First-principles data

## gas-phase reaction WF4 + SiH4 → WHF3 + SiH3F
transition-state theory on CCSD(T)//PBE0-D3(BJ) results
remark: not checked against measurements; the products need a change of spin; oxidative addition wasn't searched
log10 of the pseudo-first-order rate coefficient (s⁻¹) at 200 °C under 100 Pa of the co-reactant: -4.3
log10 of the pseudo-first-order rate coefficient (s⁻¹) at 300 °C under 100 Pa of the co-reactant: -3.1
log10 of the pseudo-first-order rate coefficient (s⁻¹) at 400 °C under 100 Pa of the co-reactant: -2.2

## gas-phase reaction Ge(dmap)2 + H2O → Ge(OH)(dmap) + Hdmap, dmap: 1-dimethylamino-2-propoxo
transition-state theory on r2SCAN-D4//PBE0-D3(BJ) results
remark: not checked against measurements; the barrier from the reactants' complex may be much higher
log10 of the pseudo-first-order rate coefficient (s⁻¹) at 200 °C under 100 Pa of the co-reactant: -2.9
log10 of the pseudo-first-order rate coefficient (s⁻¹) at 300 °C under 100 Pa of the co-reactant: -2.1
log10 of the pseudo-first-order rate coefficient (s⁻¹) at 400 °C under 100 Pa of the co-reactant: -1.5

## the gas-phase reaction TiCp(NMe2)3 + HF → TiCpF(NMe2)2 + HNMe2
transition-state theory on PBE0-D3(BJ) results
remark: not checked against measurements; the reactants first form a complex; the barrier from the reactants' complex may be much higher
log10 of the pseudo-first-order rate coefficient (s⁻¹) at 200 °C under 100 Pa of the co-reactant: 4.8
log10 of the pseudo-first-order rate coefficient (s⁻¹) at 300 °C under 100 Pa of the co-reactant: 4.2
log10 of the pseudo-first-order rate coefficient (s⁻¹) at 400 °C under 100 Pa of the co-reactant: 3.8

## gas-phase reaction SiMe2(NMe2)2 + NH3 → SiMe(NH2)(NMe2)2 + CH4
transition-state theory on PBE0-D3(BJ) results
remark: not checked against measurements; the barrier from the reactants' complex may be much higher
log10 of the pseudo-first-order rate coefficient (s⁻¹) at 200 °C under 100 Pa of the co-reactant: -21.3
log10 of the pseudo-first-order rate coefficient (s⁻¹) at 300 °C under 100 Pa of the co-reactant: -17.2
log10 of the pseudo-first-order rate coefficient (s⁻¹) at 400 °C under 100 Pa of the co-reactant: -14.3

## the gas-phase reaction CoCl2(tmeda) + SiH4 → CoHCl(tmeda) + SiH3Cl, tmeda: tetramethylethylenediamine
transition-state theory on ωB97M-V//PBE0-D3(BJ) results
remark: not checked against measurements; oxidative addition wasn't searched
log10 of the pseudo-first-order rate coefficient (s⁻¹) at 200 °C under 100 Pa of the co-reactant: -10.3
log10 of the pseudo-first-order rate coefficient (s⁻¹) at 300 °C under 100 Pa of the co-reactant: -8.1
log10 of the pseudo-first-order rate coefficient (s⁻¹) at 400 °C under 100 Pa of the co-reactant: -6.6

## gas-phase reaction Si(nPr)Cl3 + NH3 → Si(nPr)Cl2(NH2) + HCl
transition-state theory on r2SCAN-D4//PBE0-D3(BJ) results
remark: not checked against measurements; the barrier from the reactants' complex may be much higher
log10 of the pseudo-first-order rate coefficient (s⁻¹) at 200 °C under 100 Pa of the co-reactant: -3.5
log10 of the pseudo-first-order rate coefficient (s⁻¹) at 300 °C under 100 Pa of the co-reactant: -2.5
log10 of the pseudo-first-order rate coefficient (s⁻¹) at 400 °C under 100 Pa of the co-reactant: -1.8

## gas-phase reaction ZrEt4 + NH3 → ZrEt3(NH2) + C2H6
transition-state theory on ωB97M-V//PBE0-D3(BJ) results
remark: not checked against measurements; the barrier from the reactants' complex may be much higher
log10 of the pseudo-first-order rate coefficient (s⁻¹) at 200 °C under 100 Pa of the co-reactant: -1.2
log10 of the pseudo-first-order rate coefficient (s⁻¹) at 300 °C under 100 Pa of the co-reactant: -0.7
log10 of the pseudo-first-order rate coefficient (s⁻¹) at 400 °C under 100 Pa of the co-reactant: -0.4

## gas-phase reaction TaF5 + H2O → TaF4(OH) + HF
transition-state theory on r2SCAN-D4//PBE0-D3(BJ) results
remark: not checked against measurements; the saddle lies below the separated products; the barrier from the reactants' complex may be much higher
log10 of the pseudo-first-order rate coefficient (s⁻¹) at 200 °C under 100 Pa of the co-reactant: 3.1
log10 of the pseudo-first-order rate coefficient (s⁻¹) at 300 °C under 100 Pa of the co-reactant: 3.1
log10 of the pseudo-first-order rate coefficient (s⁻¹) at 400 °C under 100 Pa of the co-reactant: 3.1

## gas-phase reaction Sr(C5Me5)2 + H2O → Sr(C5Me5)(OH) + C5Me5H
transition-state theory on ωB97M(2)//PBE0-D3(BJ) results
remark: not checked against measurements; the saddle lies below the separated products; the reactants first form a complex; the barrier from the reactants' complex may be much higher
log10 of the pseudo-first-order rate coefficient (s⁻¹) at 200 °C under 100 Pa of the co-reactant: 2.8
log10 of the pseudo-first-order rate coefficient (s⁻¹) at 300 °C under 100 Pa of the co-reactant: 2.7
log10 of the pseudo-first-order rate coefficient (s⁻¹) at 400 °C under 100 Pa of the co-reactant: 2.7

## gas-phase reaction Ru(EtCp)Me(CO)2 + H2 → Ru(EtCp)H(CO)2 + CH4
transition-state theory on ωB97M-V//PBE0-D3(BJ) results
remark: not checked against measurements; oxidative addition wasn't searched
log10 of the pseudo-first-order rate coefficient (s⁻¹) at 200 °C under 100 Pa of the co-reactant: -18.3
log10 of the pseudo-first-order rate coefficient (s⁻¹) at 300 °C under 100 Pa of the co-reactant: -14.4
log10 of the pseudo-first-order rate coefficient (s⁻¹) at 400 °C under 100 Pa of the co-reactant: -11.6

## gas-phase reaction Mg(OMe)2 + NH3 → Mg(NH2)(OMe) + MeOH
transition-state theory on ωB97M-V//PBE0-D3(BJ) results
remark: not checked against measurements; the saddle lies below the separated products; the reactants first form a complex; the barrier from the reactants' complex may be much higher
log10 of the pseudo-first-order rate coefficient (s⁻¹) at 200 °C under 100 Pa of the co-reactant: 1.7
log10 of the pseudo-first-order rate coefficient (s⁻¹) at 300 °C under 100 Pa of the co-reactant: 2.8
log10 of the pseudo-first-order rate coefficient (s⁻¹) at 400 °C under 100 Pa of the co-reactant: 3.6

## the gas-phase reaction MoOCl3 + H2 → Mo(O)HCl2 + HCl
transition-state theory on ωB97M(2)//PBE0-D3(BJ) results
remark: not checked against measurements
log10 of the pseudo-first-order rate coefficient (s⁻¹) at 200 °C under 100 Pa of the co-reactant: -7.2
log10 of the pseudo-first-order rate coefficient (s⁻¹) at 300 °C under 100 Pa of the co-reactant: -5.2
log10 of the pseudo-first-order rate coefficient (s⁻¹) at 400 °C under 100 Pa of the co-reactant: -3.8